Within DFT-HSE06, Be on Si's site in 4H-SiC (space group P63mc) (on the 2b site with 4 C neighbours at a mean 1.89 Å, with the pure elements as reservoirs) (remark: a lower state may be missing; not checked against measurements) is found to have a formation energy with Fermi level in mid gap of 2.75 eV, a most stable charge with Fermi level in mid gap of -2 e, a formation energy with Fermi level at valence band top (charge 0) of 4.36 eV, a formation energy with Fermi level at valence band top (charge -1) of 4.76 eV and a formation energy with Fermi level at valence band top (charge -2) of 5.89 eV.